Computed values

According to DFT (r2SCAN), Li<sub>6</sub>NdB<sub>3</sub>O<sub>9</sub> [P2<sub>1</sub>/c] has an elastic stiffness C11 of 157 GPa, an elastic stiffness C12 of 60.2 GPa, an elastic stiffness C13 of 49.9 GPa, an elastic stiffness C22 of 141 GPa, an elastic stiffness C23 of 51.6 GPa and an elastic stiffness C33 of 113 GPa.
At the DFT (r2SCAN) level, Mn<sub>11</sub>TiZr [Cm] shows an elastic stiffness C46 of -12.7 GPa.
At the DFT (r2SCAN) level, trigonal CaVSeO₆ [P3̄1c] shows an elastic stiffness C11 of 278 GPa, an elastic stiffness C12 of 142 GPa, an elastic stiffness C13 of 55.7 GPa, an elastic stiffness C33 of 134 GPa, an elastic stiffness C44 of 44.7 GPa and an elastic stiffness C15 of 20.7 GPa.
At the DFT (r2SCAN) level, delta-Al<sub>3</sub>Ni<sub>2</sub> [P-3m1] shows an elastic stiffness C11 of 271 GPa, an elastic stiffness C12 of 88.2 GPa, an elastic stiffness C13 of 69.1 GPa, an elastic stiffness C33 of 319 GPa, an elastic stiffness C44 of 100 GPa and an elastic stiffness C14 of -0.6 GPa.
At the DFT (r2SCAN) level, Ta<sub>3</sub>GdO<sub>9</sub> [P2<sub>1</sub>/m] shows an elastic stiffness C11 of 260 GPa, an elastic stiffness C12 of 53.7 GPa, an elastic stiffness C13 of 122 GPa, an elastic stiffness C22 of 392 GPa, an elastic stiffness C23 of 34.0 GPa and an elastic stiffness C33 of 261 GPa.
At the DFT (r2SCAN) level, GaZn<sub>5</sub>Ni<sub>4</sub> [C2/m] shows an elastic stiffness C44 of 58.4 GPa, an elastic stiffness C55 of 42.3 GPa, an elastic stiffness C66 of 57.1 GPa, an elastic stiffness C15 of -8.1 GPa, an elastic stiffness C25 of -19.0 GPa and an elastic stiffness C35 of 13.9 GPa.
According to DFT (r2SCAN), Nb2Te2Se [C2/m] has an elastic stiffness C11 of 67.8 GPa, an elastic stiffness C12 of 40.6 GPa, an elastic stiffness C13 of 26.3 GPa, an elastic stiffness C22 of 143 GPa, an elastic stiffness C23 of 45.3 GPa and an elastic stiffness C33 of 125 GPa.
At the DFT (r2SCAN) level, RhTi<sub>3</sub> [Immm] shows an elastic stiffness C11 of 221 GPa, an elastic stiffness C12 of 109 GPa, an elastic stiffness C13 of 112 GPa, an elastic stiffness C22 of 247 GPa, an elastic stiffness C23 of 108 GPa and an elastic stiffness C33 of 249 GPa.